DFT results

bare C54-TiSi2(001), surface Ti atom (bonded to 8 Si, and to O of the adsorbate; level with the adsorbate-free surface's top heavy atom; one of 2 alike) beside intact adsorbed CF3COOH, coverage 0.64 per nm² by r²SCAN on r²SCAN+rVV10 geometries (remark: the thin slab distorts; the surface is metastable, as it has a lower form) -> Ti Bader charge (ground state) 1.29 e, Ti Bader charge (core-hole state, incl. hole charge) 0.89 e
bare, unpassivated (100) TiN, surface Ti atom (bonded to 5 N, and to O of the adsorbate; 0.1 Å above the adsorbate-free surface's top heavy atom; one of 2 alike) beside the adsorbed product of the step MoO2Cl* → MoO2* + Cl* (earlier: MoO2Cl2 dissociates at its bond to Cl), surface concentration Γ = 0.86 nm⁻² by r²SCAN on r²SCAN+rVV10 geometries (remark: the product may have lower forms) -> Ti Bader charge (ground state) 1.94 e, Ti Bader charge (core-hole state, incl. hole charge) 1.56 e